Calculations on a neutral V-on-Mo antisite (site 1 of 3) in VMo3Ge5Si3 [Pm] (24-atom cell) with r²SCAN yield an electronic density of states near the Fermi level (within about 0.4 eV) of 0.339 states/eV per atom. With PBEsol, we obtain for a v_{Ni}^{0} center (site 1 of 2) in tetragonal Co-Ni-Cu compound CoNi2Cu [I-4m2] (36-atom cell, from the pure elements) an E_form of 1.63 eV. With PBEsol, we obtain for a (11-20)-oriented surface of trigonal Ru-Co-Ni compound Ru2Co3Ni [P3m1] (6.5 Å film) an E_surf of 3.00 J m-2. With AM05, we obtain for a (110)-oriented surface of orthorhombic ordered ZrIn0.5Al0.5 [Pmmm] (7.5 Å film) an electronic density of states near the Fermi level (within about 0.2 eV) of 1.001 states/eV per atom. Calculations on an As_{Te}^{0} center (6-fold site) in a sheet of As2Te3 (35-atom cell) with WC yield a calculated largest gap near E_F of 0.674 eV and a calculated energy gap between occupied and unoccupied states of 0.000 eV. With HISS, we obtain for monoclinic zirconium titanium molybdenum carbide ZrTiMo2C4 [C2/m] an electronic density of states near the Fermi level (within about 0.2 eV) of 0.227 states/eV per atom. Calculations on Rb2LiCoCl6 [P-3m1] with PET-OMat-S (machine-learned potential) yield a modulus of rigidity (Hill average) of 4.08 GPa, an isotropic Young's modulus in the Voigt–Reuss–Hill (VRH) scheme of 10.79 GPa, an elastic tensor component C11 of 24.98 GPa, an elastic tensor component C12 of 7.42 GPa, an elastic tensor component C13 of 0.44 GPa and an elastic tensor component C33 of 25.33 GPa. Calculations on a v_{Ti}^{0} center in tetragonal titanium copper sulfide TiCu3S4 [I-42m] (32-atom cell) with r²SCAN yield a mean outward displacement of first-shell atoms from the defect site of -0.014 angstrom and a max. displacement of host atoms of 0.123 angstrom. With HSE06, we obtain for hexagonal ordered Ge1.5Si1.5N4 [P-6] a calculated largest gap near E_F of 4.866 eV and a calculated energy gap between occupied and unoccupied states of 4.866 eV. With PBEsol, we obtain for a (001)-oriented slab of nickel zinc oxide Ni4ZnO5 (about 7 Å thick ({110} on the underlying cubic axes), with Mn for the outermost Ni) a net magnetization of 1.36 μB per atom. Calculations on a C_{B} center in tetragonal magnesium rhodium platinum boride MgRh2PtB [P4/mmm] (1 in 8) with PET-MAD-S 1.6 (machine-learned potential) yield a substitution energy E_sub of 1.36 eV. Calculations on a v_{Co}^{0} center (site 3 of 4) in rhombohedral ordered CoGe0.5Si0.5 [R3] (32-atom cell) with HSE06 yield a calculated energy gap between occupied and unoccupied states of 0.000 eV. With mBEEF, we obtain for a Rh_{Nb}^{0} center in tetragonal Nb-Rh-Pt compound NbRh2Pt [P4/mmm] (32-atom cell) an electronic density of states near the Fermi level (within about 0.4 eV) of 0.756 states/eV per atom. With MS0, we obtain for a neutral Ti vacancy (8-fold site) in Ti2Te3 [R-3] (30-atom cell) an electronic density of states near the Fermi level (within about 0.4 eV) of 0.637 states/eV per atom. Calculations on a Zn_{Li} center in tetragonal lithium copper aluminum selenide LiCuAl2Se4 [I-4] (1 in 8) with SG4 yield a calculated largest gap near E_F of 1.582 eV and a calculated energy gap between occupied and unoccupied states of 0.000 eV. Calculations on the (001) surface of Zn2WO4 [C2/c] (4.3 Å film) with HISS (remark: doubtful: the cells may differ in a second way, such as a distortion that only some of them made, so their differences needn't come from the stated change) yield an ionization energy of 5.66 eV.